Ir(CH2CHCH2)3* → Ir(CH2CHCH2)2(CH2CHCH)* + H* on Ir(111) precovered with 5.6 NH/nm² (surface cell area 1.61 nm²) was studied in rev-vdW-DF2 (remark: the layer has a lower arrangement that the search missed; the search may have missed a lower arrangement of the layer), where its C-H distance in the transition state (breaking bond) equals 1.58 Å, its magnitude of the transition state's imaginary frequency (rigid slab) equals 867 cm-1, its net Bader charge on the adsorbate in the transition state equals -0.07 e and its zero-point correction to the forward barrier equals -0.17 eV.